Crystal & Symmetry & System & experimental value & Functional & Calculated band gap [eV] \\
\hline
NaTlTe & Pnma, No. 62 & - & - & r2SCAN+rVV10 & 0.96 \\
Hf5Se & P-1 & no spin & - & r²SCAN & 0.00 \\
Ag$_4$In$_4$WO$_4$(SeO$_4$)$_7$ & Cm, No. 8 & - & - & r²SCAN & 1.58 \\
La$_7$Ti$_8$MoSb$_8$O$_{48}$ & P312, No. 149 & - & - & r2SCANh & 2.33 \\
YBi23Ge2O40 & P1 & - & - & r2SCANh & 3.66 \\
HfVTc & Imma, No. 74 & - & - & r²SCAN & 0.00 \\
wurtzite GaN & - & - & band gap 3.5 eV (hexagonal, 0 K) & HSE06 & 3.21 \\
TaSi$_{31}$ & Cm, No. 8 & - & - & HSE06 & 0.72 \\